When a (111) slab in vacuum with 5 cation layers cleaved from bulk cubic ZrO2 (space group P-43m) (at -1.5% biaxial strain, bare, held to its symmetry) is calculated with r2SCAN+rVV10 (remark: the same calculation in HSE06 missed its lab check; keeps its phase only while its symmetry is held; the k-mesh can miss a band edge), the ionisation energy (from the bulk band edge, polarization's positive face) is 7.68 eV and the ionisation energy (from the bulk band edge, polarization's negative face) is 7.76 eV. When a freestanding (111)-oriented monoclinic HfO2 (P21/c) thin film with a thickness of 5 cation layers (-3% in-plane biaxial strain, unpassivated) is calculated with r2SCAN+rVV10 (remark: not checked against measurements; the k-mesh can miss a band edge), the ionisation energy (mean of both faces) is 7.37 eV, the electron affinity (mean of both faces) is 2.44 eV and the calculated band gap (counting any surface states) is 4.9 eV. When a freestanding (101)-oriented Hf0.5Zr0.5O2 thin film 6 cation layers thick, cut from the ferroelectric orthorhombic Pca2_1 phase (polar axis along c, alternating Hf and Zr planes, 1 OH⁻ adsorbed on the positive surface and 1 H⁺ on the negative surface per 37 Å² cell) is calculated with HSE06 on r2SCAN+rVV10 geometries (remark: this method missed its lab check; sensitive to the arrangement of H; the k-mesh can miss a band edge), the ionisation energy (from the bulk band edge, polarization's positive face) is 6.99 eV and the ionisation energy (from the bulk band edge, polarization's negative face) is 6.90 eV.